First-principles data

With HSE06-D3//r²SCAN+rVV10, we obtain for EtOH adsorbed on bare MgO(100) (undissociated, 0.71 molecules/nm²) an adsorption energy (negative if bound) of -0.84 eV. Calculations on BuOH adsorbed on bare θ-TaN(0001), ending in Ta (undissociated, 1.12 molecules/nm²) with rev-vdW-DF2 (remark: the same calculation in r2SCAN+rVV10 missed its lab check; the surface is metastable, as it has a lower form; at best metastable, as a reacted form is lower in r2SCAN+rVV10) yield an adsorption energy (negative if bound) of -1.21 eV. With ωB97M-V//r²SCAN+rVV10, we obtain for N2H4 adsorbed on α-cristobalite SiO2(101) with 2.4 –OSi(CH3)3 and 2.4 –OH per nm² (undissociated, 0.61 molecules/nm²) (remark: not checked against measurements; one of several forms of this termination) an adsorption energy (negative if bound) of -0.84 eV. Calculations on 2,2,6,6-tetramethyl-3,5-heptanedione (enol) adsorbed on β-Si3N4(0001) with 6.0 F and 6.0 NH per nm² (undissociated, 0.67 molecules/nm²) with ωB97M-V//r²SCAN+rVV10 (remark: not checked against measurements) yield an adsorption energy (negative if bound) of -0.80 eV.